Simulation summary

KCoCl3 (C2/c) by r²SCAN+rVV10 -> enthalpy of formation -1.41 eV atom⁻¹
InOBr (Pmmn) by vdW-DF3-opt2 -> enthalpy of formation -1.33 eV atom⁻¹
MnMo2O7 (P312) by r²SCAN+U -> enthalpy of formation -1.95 eV atom⁻¹
K2CoPdCl6 (P21/c) by r²SCAN+U+rVV10 -> enthalpy of formation -1.41 eV atom⁻¹
Cs2ReF6 (P-3m1) by r²SCAN+rVV10 -> enthalpy of formation -2.83 eV atom⁻¹
Na2PdO3 (C2/m) by r²SCAN+rVV10 -> enthalpy of formation -1.29 eV atom⁻¹
CsInF3 (Fm-3m) by r²SCAN -> enthalpy of formation -2.73 eV atom⁻¹
Mg2ZnP2 (P3m1) by LAK -> enthalpy of formation -0.61 eV atom⁻¹
As (Pm-3m) by PBE -> enthalpy of formation 0.12 eV atom⁻¹; vs measured: As (yellow): formation enthalpy 14.6 kJ/mol, or 0.151 eV/atom (relative to grey arsenic)
Fe2C (P42/mnm) by PBE -> enthalpy of formation 0.09 eV atom⁻¹; vs measured: Fe2C (phase not stated): formation enthalpy 20.6 kJ/mol (298 K)
CaBe2Sb2 (P-3m1) by r²SCAN+rVV10 -> enthalpy of formation -0.40 eV atom⁻¹
GdRh2B2C (I4/mmm) by r²SCAN -> enthalpy of formation -0.66 eV atom⁻¹
GdBi2O4(IO3) (Cm) by r²SCAN+rVV10 -> enthalpy of formation -1.63 eV atom⁻¹
Na4Ni3F12 (R-3) by r²SCAN+U -> enthalpy of formation -2.44 eV atom⁻¹
La2HgBi4 (P-4m2) by r²SCAN -> enthalpy of formation -0.73 eV atom⁻¹
Cs2V4O11 (C2/m), nonmagnetic calculation by r²SCAN+U -> enthalpy of formation -2.36 eV atom⁻¹
Cs2AgRhI6 (Fm-3m) by r²SCAN -> enthalpy of formation -0.88 eV atom⁻¹
Ca2VO4 (I41/acd) by r²SCAN+U -> enthalpy of formation -3.04 eV atom⁻¹
Li2NdSi2 (P4/mmm) by PBE -> enthalpy of formation -0.42 eV atom⁻¹
K3RhO4 (I-42m) by r²SCAN -> enthalpy of formation -1.19 eV atom⁻¹
NaAuF2 (R-3m) by r²SCAN+rVV10 -> enthalpy of formation -1.89 eV atom⁻¹
K3Na2Se4I (P63/mmc) by r²SCAN+rVV10 -> enthalpy of formation -1.16 eV atom⁻¹
Li2HfV2O5 (P-1) by r²SCAN -> enthalpy of formation -2.70 eV atom⁻¹
Na3Sc3C2Cl4 (P-3m1) by r²SCAN -> enthalpy of formation -1.58 eV atom⁻¹